Simulation summary

rMGGAC gives a thin film exposing the (0001) face of Ga2PAs (about 13 Å thick) (remark: doubtful: the run may have ended in a false, metastable or unconverged electronic or spin state) a workfunction of 4.22 eV.
HSE06 hybrid DFT predicts that Cs2MoO2S2(001) (C2/c, no. 15) (13.1 Å film) has an E_vac − E_VBM of 6.16 eV.
sX-LDA predicts that Cd5S2Se3 (C2, no. 5) has a calculated bandgap of 1.37 eV.
r²SCAN+rVV10 predicts that V2Ti2O7 (P-1, no. 2) has a magnetization M of 0.36 μB/atom.